Calculated properties

## dititanium nitride (Ti$_{2}$N) (space group P4$_{2}$/mnm, #136), La substitutional on Ti
PBEsol on r²SCAN geometries results
remark: not checked against measurements
defect formation energy of dissolved La, chemical potentials fixed by bulk La and bulk Ti: 4.26 eV

## tungsten (W) (space group Pm$\bar{3}$n, #223), vacancy-trapped sulfur, lowest-energy W site, S with 8 W neighbours, energy includes creating the vacancy, S sourced from H$_{2}$S with H$_{2}$ released
RPBE on rescaled r²SCAN geometries results
remark: not checked against measurements
solution energy without ZPE correction: 2.44 eV
impurity solution energy after r2SCAN zero-point correction: 2.36 eV

## Ti$_{2}$AlC (space group P6$_{3}$/mmc, #194), Zn interstitial defect
optB86b-vdW on r²SCAN geometries results
remark: not checked against measurements
dissolution energy of Zn, referenced to bulk Zn: 0.48 eV

## zirconium (Zr) (space group P6$_{3}$/mmc, #194), substitutional Fe impurity
PBEsol on r²SCAN geometries results
remark: not checked against measurements
dissolution energy of Fe, referenced to bulk Fe: 1.06 eV